formula, case, method, remark, defect transition level (0/-1) above E_V of In0.5Ga0.5As [eV]
a regular As-As bond with added Cl near the interface of Al2O3 on As-terminated In0.5Ga0.5As(001), "1.2 Å into the In0.5Ga0.5As from interface 1, the upper As-terminated (001) face of In0.5Ga0.5As against Al2O3", HISS, one site in one model; the passivant doesn't stay bonded at the defect; includes a wider rearrangement of the stack; the same calculation in HSE06 missed its lab check, 0.28